First-principles data

| Crystal | Symmetry | Method | Remark | Result |
|---|---|---|---|---|
| K2Na2MgZn3P4 | Fmm2 | HSE06 | - | calculated band gap E_g 1.59 eV |
| TiNbAl6 | Cmmm | r2SCAN | - | electron-phonon resistivity at 300 K 15.0 uOhm cm |
| LiC2Se2 | C2/m | PBEsol | without LO-TO splitting | highest-frequency Γ mode without LO–TO splitting 1427 cm⁻¹ |
| ordered AlAs0.75Sb0.25 | P3m1 | PBEsol | doubtful | ε_s 12.2 |